First-principles data

Within r2SCAN+rVV10, HfWO4 (I41md) is found to have an enthalpy of formation of -2.80 eV atom⁻¹.
TiNbMo (P3m1) was studied in optB88-vdW (remark: doubtful: it includes the strain energy of another functional's geometry), where its enthalpy of formation equals -0.10 eV atom⁻¹.
Within DFT (PBEsol), Ga5N2P2As (Imm2) is found to have a CBM effective mass of 0.07 m_e.
Rb_i× in Rb3NiF7 (P4/mbm) (supercell size: 44 atoms) was studied in DFT (r2SCAN), where its total spin moment per cell equals 1 μB and its largest on-site spin moment equals 0.420 μB.
Within HSE06+D3(BJ), an ultrathin sheet of ordered HfS0.2Se1.8 (Cm) (thickness of 2 layers) is found to have a theoretical lowest direct bandgap of 1.403 eV.
Within SCAN+rVV10, Ta_Ti (site 5 of 5) in Ti7VSi8 (Pmmm) (1 out of 14) (remark: doubtful: it includes the strain energy of another functional's geometry) is found to have a substitution energy of 0.66 eV.
Within hybrid DFT (HSE06), ZrNiCuSi2 (I-4m2) (remark: doubtful: it includes the strain energy of another functional's geometry) is found to have an enthalpy of formation of -0.72 eV atom⁻¹.
Within hybrid DFT (HSE06), N_C (next to 4 Hf and 2 Zr) in ordered Hf0.4Zr0.6C (C2/m) (1 out of 15) is found to have a DOS near EF (about ±0.4 eV) of 0.105 states/eV per atom.
Within PET-OMAD-S (machine-learned potential), Sc2Au2Zn3 (C2/m) (remark: without LO-TO splitting) is found to have a highest-frequency Γ mode without LO–TO splitting of 224 1/cm.
Ta_Hf in ScHfZr2 (P4/mmm) (1 out of 8) was studied in mBEEF, where its DOS near EF (about ±0.4 eV) equals 1.395 states/eV per atom.
Within DFT (LDA), Cu2SnCl6 (R3) is found to have a theoretical bandgap energy of 0.79 eV.
Within DFT (r2SCAN), V_Nb× in ordered Ta1.75Nb0.25N (P3m1) (supercell size: 48 atoms) is found to have an average outward breathing displacement of the defect's nearest neighbours of 0.012 Å and a maximum host-atom displacement of 0.063 Å.